Calculated properties

r2SCAN+rVV10 gives a shorted FeCAP made of (001)-oriented Pca21 ZrO₂ and (111)-oriented, titanium-terminated TiN electrodes (8 cation planes thick, rock-salt TiN strained to fit the film, abrupt single-domain model, polarization counted from cubic fluorite, with 1/2 O removed and 1/2 F added for each outermost cation at its top interface, polarized away from the top interface) (remark: not checked against measurements; includes any change in the interface's reconstruction) an energy change from the stoichiometric interface (relative to O2 and F2 at 0 K, uncorrected) of 0.91 eV per O replaced.